{"compound": "ScF3", "space_group": "Pm-3m", "method": "r²SCAN", "energy separation between the two highest valence bands [eV]": 0.00}
{"compound": "Ca2N4NpTh", "space_group": "P2/m", "method": "r²SCAN", "Np–N nearest-neighbor distance [Å]": 2.40, "Th–N nearest-neighbor distance [Å]": 2.46, "Ca–N nearest-neighbor distance [Å]": 2.58}